amorphous oxide of Ga and Zn in the atomic ratio 2:1, O atom (bonded to 2 Ga and 1 Zn; 3.52 Å from the defect) at an O vacancy holding one H (charge -1; as H on metal; the missing O was bonded to 2 Ga and 1 Zn; nearest metals Ga at 1.6 Å, Zn at 1.8 Å, Ga at 3.1 Å, Zn at 3.4 Å and Ga at 3.5 Å)
functional: r²SCAN
remark: such values missed their lab check; a learned potential made the glass; metals trap two of the electrons
¹⁷O C_Q: 5.73 MHz
asymmetry η_Q of the quadrupole coupling tensor: 0.69

amorphous oxide of In and Ga in the atomic ratio 2:1, O atom (bonded to 3 Ga at 1.79 to 1.94 Å), defect-free, quenched sample 7
functional: r2SCAN with semicore states
remark: such values missed their lab check; a learned potential made the glass
¹⁷O C_Q: 5.42 MHz